Calculated properties

Q: What does GGA-PBEsol give for tetragonal Cd$_2$SO (P4/mmm, no. 123)?
A: The electronic density of states near the Fermi level (within about 0.2 eV) is 0.013 states/eV per atom.

Task: estimate the r²SCAN result for hexagonal BiTaSe$_4$ (P$\bar{6}$m2, no. 187) (under biaxial strain of -3% in the (0001) plane).
Answer: electronic density of states near the Fermi level (within about 0.2 eV) 0.734 states/eV per atom

Task: estimate the GGA-PBEsol result for rhombohedral LiPtF$_6$ (R$\bar{3}$, no. 148).
Answer: electronic density of states near the Fermi level (within about 0.2 eV) 0.963 states/eV per atom

Task: estimate the GGA-PBE result for Pt.
Answer: electronic density of states near the Fermi level (within about 0.2 eV) 1.787 states/eV per atom, Fermi velocity averaged over the Fermi surface 4.359 10⁵ m/s, shear modulus (VRH average) 61.79 GPa, polycrystalline Young's modulus (Hill) 171.3 GPa, C$_{11}$ 313.2 GPa and C$_{12}$ 218.8 GPa
Experimentally, Pt (Fm-3m) has a shear modulus of 60.8 GPa (fcc (A1)), a Young's modulus of 171 GPa (298 K, commercially pure), a C11 of 346.7 GPa (fcc, 298 K) and a C12 of 251 GPa (fcc).

Task: estimate the r²SCAN result for HfZrN2 (P-6m2) (+1.2% uniaxial strain along [0001]).
Answer: electronic density of states near the Fermi level (within about 0.2 eV) 0.277 states/eV per atom

Q: What does GGA-PBEsol give for monoclinic ordered Zr$_{0.4}$Ti$_{0.6}$N (C2/m, no. 12) (under biaxial strain of +1.5% in the (001) plane)?
A: The electronic density of states near the Fermi level (within about 0.2 eV) is 0.429 states/eV per atom.

Q: What does GGA-PBE give for Ga2B2N3P (Pmm2)?
A: The electronic density of states near the Fermi level (within about 0.2 eV) is 0.199 states/eV per atom.

Task: estimate the LAK result for monoclinic Zr$_2$TiPtSi$_4$ (Pm, no. 6) (under biaxial strain of -2% in the (001) plane).
Answer: electronic density of states near the Fermi level (within about 0.2 eV) 0.421 states/eV per atom